r2SCAN with the gap of HSE06, with independent particles run on Al2BeN4Si (space group I-42m) finished: max. principal RI (λ = 450 nm) = 2.08
r2SCAN with the gap of HSE06, with independent particles run on CsSnS3 (space group P-1) finished: max. principal RI (λ = 450 nm) = 2.49
r2SCAN with the gap of HSE06, with independent particles run on tetragonal perovskite HfO3Sr finished: max. principal RI (λ = 450 nm) = 2.02
r2SCAN with the gap of HSE06, with independent particles run on schiavinatoite (BNbO4) finished: max. principal RI (λ = 450 nm) = 2.39
r2SCAN with the gap of HSE06, with independent particles run on CsO3Pa (space group Pm-3m) finished: max. principal RI (λ = 450 nm) = 2.09